DFT results

Calculations on InKP2S7 (space group C2, No. 5) with r2SCAN yield a formation energy of -0.64 eV per atom.
With r²SCAN + spin-orbit coupling, we obtain for electrons in Th3P4 (space group I-43d) (remark: The undoped crystal's own electrons and holes change the coefficient by 10 μV/K or more up to 10¹⁹ per cm³ at 600 K and up to 10¹⁹ at 900 K, and the second set's often at heavier doping and lower temperature too. Those values hang on the gap, and on giving electrons and holes the same relaxation time. r2SCAN usually makes a gap too narrow. HSE06 gives these bands a gap of 0.55 eV) a highest power factor over relaxation time (with a coefficient of at least 100 microvolt per K, 600 K) of 12 ×10¹⁰ W/(m K² s) and a highest power factor over relaxation time (with a coefficient of at least 100 microvolt per K, 900 K) of 26 ×10¹⁰ W/(m K² s).
Calculations on PtNiSr3O6 (space group R-3c, No. 167) with r²SCAN+U and HSE06 yield a strongest infrared line of 570 cm-1, a strongest infrared line's intensity of 1509 km/mol, a total infrared intensity of 6056 km/mol and a highest polar longitudinal frequency of 648 cm-1.
Calculations on V4OF11 (space group P1, No. 1) with r²SCAN+U yield an energy above hull of 2 meV/atom and a density of 3.58 g/cm³.
Calculations on 2H-NbLiS2 (temperature: 300 K) with r2SCAN yield a lattice thermal conductivity of 14 W/(m K), an isotopically pure lattice thermal conductivity of 14 W/(m K), a lattice thermal conductivity in 100 nm grains of 9.5 W/(m K), a lattice thermal diffusivity of 6.1 mm²/s, an isochoric heat capacity of 2.25 MJ/(m³ K) and a heat capacity weighted anharmonic linewidth percent of frequency of 1.4.
With r²SCAN+U, we obtain for CoMgP4O12 (space group C2/c, No. 15) a mean phonon frequency (Mg) of 312 cm-1, a mean phonon frequency (Co) of 211 cm-1, a mean phonon frequency (P) of 645 cm-1 and a mean phonon frequency (O) of 537 cm-1.
Calculations on Zn23Tm6 (space group Fm-3m, No. 225) with r2SCAN yield a highest phonon frequency of 240 cm-1, a mean phonon frequency of 133 cm-1, a Debye temperature of the mean phonon frequency of 254 K, a widest phonon gap of 0 cm-1, a zero point energy of 24.7 meV/atom and an isochoric specific heat at 298 K of 0.277 J/(g K).
With r²SCAN+rVV10, we obtain for SnSb4Se7 (space group P-3m1) (remark: without LO-TO splitting) a highest zone-center phonon of 207 cm⁻¹.
Calculations on half-Heusler PdYSb with r2SCAN yield a rms displacement along one axis at 0 K (Y) of 0.038 Å, a rms displacement along one axis at 0 K (Pd) of 0.039 Å and a rms displacement along one axis at 0 K (Sb) of 0.035 Å.
Calculations on conduction-band electrons in ZnCd3Te4 (space group P-43m, No. 215) with PBEsol on HSE06 bands + spin-orbit coupling yield a density of states mass of all valleys at 300 K of 0.10 m_e, an effective density of states at 300 K of 0.084 ×10¹⁹ per cm³, a modelled Seebeck coefficient at 1e18 per cm3 at 300 K of -200 μV/K, a modelled highest power factor at 300 K of 9.6 μW/(cm K²), an electronic permittivity of 7.20 and a static permittivity of 10.1.
Calculations on Ga2Hf5C3 (space group R-3m, No. 166) with r2SCAN yield a mean phonon frequency (Hf) of 150 cm-1, a mean phonon frequency (Ga) of 127 cm-1 and a mean phonon frequency (C) of 581 cm-1.
Calculations on conduction-band electrons in Sc4YLa3O12 (space group Pm, No. 6) with r²SCAN + spin-orbit coupling yield a Seebeck coefficient at 900 K (doping 1e+18 per cm³) of -732 μV/K, a Seebeck coefficient at 900 K (doping 1e+19 per cm³) of -534 μV/K, a Seebeck coefficient at 900 K (doping 1e+20 per cm³) of -338 μV/K and a Seebeck coefficient at 900 K (doping 1e+21 per cm³) of -155 μV/K.
Calculations on Mn4Y8Ba5O21 (space group I4/m, No. 87) with r²SCAN+U and HSE06 yield a highest polar longitudinal frequency of 606 cm-1.
Calculations on FeLiP2O7 (space group P2_1, No. 4) with r²SCAN+U and HSE06 yield an elastic constant (C46) of -9.2 GPa.
With r²SCAN+U and HSE06, we obtain for InCrO3 (space group R-3) a static dielectric constant of 11.3.
Calculations on MoSi2-type Al2Os with r²SCAN + spin-orbit coupling (remark: The undoped crystal's own electrons and holes change the coefficient by 10 μV/K or more up to 10¹⁸ per cm³ at 600 K and up to 10¹⁹ at 900 K, and the second set's often at heavier doping and lower temperature too. Those values hang on the gap, and on giving electrons and holes the same relaxation time. HSE06 gives these bands a gap of 1.05 eV) yield a undoped carriers of each sign (300 K) of 1.2e+15 per cm³, a undoped carriers of each sign (600 K) of 5.8e+17 per cm³ and a undoped carriers of each sign (900 K) of 6.5e+18 per cm³.